According to rev-vdW-DF2, the reaction Al(CH3)2(Cp)* → Al(CH3)(Cp)* + CH3* on Al-terminated Ni2Al3(10-11) has a Al-C distance in the transition state (breaking bond) of 2.73 Å, a magnitude of the transition state's imaginary frequency (rigid slab) of 58 cm-1, a net Bader charge on the adsorbate in the transition state of -1.27 e and a zero-point correction to the forward barrier of 0.05 eV.
At the rev-vdW-DF2 level, the reaction AlH2(CH2CHCH2)* → AlH2* + CH2CHCH2* on Al-terminated NiAl(100) (remark: the saddle has no imaginary mode on a rigid slab; the barrier may be too low, as DFT didn't follow the whole path) shows a Al-C distance in the transition state (breaking bond) of 2.54 Å, a net Bader charge on the adsorbate in the transition state of -2.38 e and a zero-point correction to the forward barrier of -0.04 eV.